Simulation summary

| Formula | Case | Theory | Remark | Result |
|---|---|---|---|---|
| gaseous AsMe2Ph⁺ | doublet, cation of: dimethyl(phenyl)arsine | ωB97X-D3(BJ) | - | ZPE 4.535 eV |
| the gas-phase dissociative electron attachment e⁻ + RuI(CO) → Ru(CO) + I⁻ | - | PBE0-D3(BJ)//ωB97X-D3(BJ) | not checked against measurements; a ground state's spin is unsure | 0 K thermochemical limit for the reaction -0.45 eV |